1. NiAu2Sb6 (space group P-31m): PET-OMat-S (machine-learned potential) Voigt–Reuss–Hill shear modulus 27.66 GPa, Hill-averaged Young's modulus 73.63 GPa, c11 112.7 GPa, c12 54.17 GPa, c13 59.58 GPa, c33 85.44 GPa
2. VGe2 (space group P6222): PET-OMat-S (machine-learned potential) Voigt–Reuss–Hill shear modulus 90.72 GPa, Hill-averaged Young's modulus 221.0 GPa, c11 233.6 GPa, c12 50.17 GPa, c13 83.58 GPa, c33 289.3 GPa